N2O adsorbed on the clean Ru(0001) surface, molecular adsorption, coverage 0.99 nm⁻²
functional: r²SCAN+rVV10
remark: this method missed its lab check; at best metastable, as a reacted form is lower in r2SCAN+rVV10
electronic adsorption energy ΔE_ads, exothermic negative: -1.41 eV